With HSE06 on r²SCAN geometries, we obtain for a Ga atom (bonded to 4 O at 1.82 to 1.92 Å) in amorphous In-Ga mixed oxide with a molar In-to-Ga ratio of 1:1 (defect-free, quenched sample 4) (remark: such values missed their lab check; a learned potential made the glass) a ⁷¹Ga NMR quadrupolar coupling parameter C_Q of -11.5 MHz.

With r²SCAN+rVV10, we obtain for the etch step (*O)3Si(CH3) + HCl(g) → (*O)3SiCl + CH4(g) (HCl replacing CH3) on SiO₂(101) surface in the α-cristobalite phase with a silanol number of 4.9 OH/nm² (single silanols) (1.63 nm² cell) a r(Si–Cl) (newly formed bond, product) of 2.02 angstrom.

With ωB97X-D3(BJ), we obtain for the metathesis reaction CrO₂Cl₂ + Si₂H₆ → CrH(O)₂Cl + SiH₃SiH₂Cl in the gas phase a length of the reacting Cr–Cl bond in the first reactant of 2.11 angstrom, a Cr-Cl Mayer BO (reacting bond, reactant 1) of 1.05, a net charge on the Cr atom in reactant 1 by Hirshfeld partitioning of 0.70 e, a reacting Si-H bond distance in reactant 2 of 1.49 angstrom, a Mayer bond order (MBO) of the reactive Si–H bond in the second reactant of 0.95 and a q(Si) (Hirshfeld, reacting atom of reactant 2) of 0.2 e.

Calculations on a surface W atom (bonded to 10 W, and to Cl and Ti of the adsorbate; level with the adsorbate-free surface's top heavy atom; one of 4 alike) beside reacted TiCl4 (split into Cl2Ti (on W) and 2 × Cl (on W)) on clean (110) surface of tungsten (coverage 0.88 per nm²) with r²SCAN ΔSCF on r²SCAN+rVV10 geometries (remark: its lab check passed, but had no case like this; other products may be lower) yield a W 4f7/2 binding energy (referenced to the Fermi level, calibrated to one measured line) of 31.10 eV, a W 4f7/2 core-level shift with respect to the substrate line of -0.29 eV, an initial-state W 4f7/2 chemical shift referenced to the substrate signal of -0.18 eV and a core-hole screening contribution to the W 4f7/2 BE shift relative to the substrate signal of -0.11 eV.

Calculations on the Nᵢ defect in 4H-silicon carbide (4H polytype, charge 0, spin 1/2, about Cs symmetry, nucleus: Si with 4 C at 1.85 to 1.89 Å, 4.4 Å from the atom with the most spin, mean of 2 alike) with DD-PBE0 on HSE06 geometries yield a spin density integrated over the atom's Voronoi cell of 0.008 electrons.

With PBEsol ΔSCF on HSE06 geometries, we obtain for a Si atom (bonded to 3 O at 1.66 to 1.67 Å; 1.7 Å from the defect's centre; 3.7 Å into the amorphous SiO2 from the interface) at an O vacancy (charge -1; spin moment 1 μB; 2.7 Å into the amorphous SiO2 from the interface) in a stack of SiO2 on Si3N4 (remark: atoms' shifts narrowly missed their lab check; one small model of the interface; the mean of any spin-split line; the frozen core made Si's shifts 12% too large in test molecules; includes this model's interface dipole) a Si 2p core-electron binding energy shift (ΔCEBE), zeroed at the interior average of the amorphous Si₃N₄ film without the defect of -1.66 eV.

With HSE06-D3(BJ)//r²SCAN+rVV10, we obtain for the reaction AlCl2* + F* + HCl(g) → AlCl3* + HF(g) at a top Al atom (originally bonded to 2 O and 2 F) on non-crystalline Al₂O₃ with 7.2 F atoms per square nanometre (1.11 nm² cell) (remark: not checked against measurements; a state may be metastable; one patch of a glass that a learned potential made; the surface is metastable, as it has a lower form) a reaction energy of the ligand uptake step of 1.11 eV.

With r2SCAN, we obtain for H-decorated O vacancy near the interface of amorphous HfO₂ on amorphous InGaZnO₄ (0.0 Å into the amorphous HfO2 from interface 1) (remark: one site in one model; includes a wider rearrangement of the stack; a lower structure may be missing; the passivant doesn't stay bonded at the defect; its depth differs with its charge; not checked against measurements) a H dissociation energy to interstitial H 5.6 Å into a-HfO₂, EF at the VBM of a-InGaZnO₄ of 0.04 eV, a hydrogen binding energy with respect to interstitial H 5.6 Å into amorphous HfO₂ (positive = bound), Fermi level in the middle of the amorphous InGaZnO₄ band gap of 0.04 eV and a H binding energy relative to interstitial H 5.6 Å into a-HfO₂, positive if bound, EF at the CBM of a-InGaZnO₄ of 0.04 eV.

With harmonic transition-state theory on r²SCAN+rVV10//rev-vdW-DF2, we obtain for the reaction SiFCH3* → SiCH3* + F* on Mo(110) (remark: the same calculation in rev-vdW-DF2 missed its lab check on barriers) a log₁₀ of the forward rate constant kf (s⁻¹) at 200 °C of 10.7, a log₁₀ of the forward rate constant kf (s⁻¹) at 300 °C of 11.1, a log₁₀ of the forward rate constant kf (s⁻¹) at 400 °C of 11.4 and a base-10 logarithm of the per-site reverse rate constant in s⁻¹ at 300 °C and unit coverages of 4.8.

With scalar-relativistic r²SCAN, we obtain for an isolated Zr⁰–Pd⁰ atom pair (lowest electronic state found) an energy of the next electron configuration found above the lowest at 0.9 Å separation of 0.80 eV, an energy of the next electron configuration found above the lowest at 1 Å separation of 0.64 eV, an energy of the next electron configuration found above the lowest at 1.1 Å separation of 0.36 eV, an energy of the next electron configuration found above the lowest at 1.3 Å separation of 0.03 eV, an energy of the next electron configuration found above the lowest at 1.4 Å separation of 0.26 eV and an energy of the next electron configuration found above the lowest at 1.5 Å separation of 0.45 eV.

Calculations on an O atom (of a hydroxyl; neighbours Ga at 1.89 Å (which has 4 O), Ga at 2.00 Å (5 O); H at 0.967 Å; 0.97 Å from the defect) at interstitial H (charge +1; as a hydroxyl; nearest metals Ga at 2.5 Å, Ga at 2.5 Å, Ga at 2.7 Å, Ga at 2.8 Å and Ga at 3.1 Å) in amorphous In-Ga mixed oxide with a molar In-to-Ga ratio of 1:5 with LAK on r²SCAN geometries (remark: such values missed their lab check; a learned potential made the glass; the sign means little, as η is near 1) yield a ¹⁷O quadrupole coupling constant (C_Q) of -7.38 MHz and an EFG tensor asymmetry of 0.94.

With RPBE on r²SCAN geometries, we obtain for tungsten diffusion by exchange with a vacancy in trigonal diniobium nitride (Nb₂N) (P3̄1m, no. 162) (on Nb's site, paired with a vacancy of Nb, rich limits set by the pure elements or spontaneous vacancies, ignoring other compounds) (remark: the same calculation in r2SCAN missed its lab check; diffusion in real samples may be far faster) a Nb-rich activation energy for diffusion via equilibrium vacancies of 5.90 eV and a N-rich activation energy for diffusion via equilibrium vacancies of 4.68 eV.